Simulation summary

formula & functional & remark & result \\
\hline
the reaction HCHO* → HCO* + H* on Ru(10-11) & harmonic transition-state theory on rev-vdW-DF2 & this method missed its lab check on barriers & log10 kf(200 °C) in s⁻¹ 12.6; log10 kf(300 °C) in s⁻¹ 12.7; log10 kf(400 °C) in s⁻¹ 12.8; log10 of the reverse rate constant in s⁻¹ at 300 °C, per site at unit coverages 7.5; log10 of the reaction probability per incident gas molecule at 300 °C 0.0 \\
the reaction CHCC* → CH* + C2* on Mo(321) & harmonic transition-state theory on optB88-vdW//rev-vdW-DF2 & the same calculation in rev-vdW-DF2 missed its lab check on barriers & log10 kf(200 °C) in s⁻¹ 4.0; log10 kf(300 °C) in s⁻¹ 5.5; log10 kf(400 °C) in s⁻¹ 6.6; log10 of the reverse rate constant in s⁻¹ at 300 °C, per site at unit coverages 3.1 \\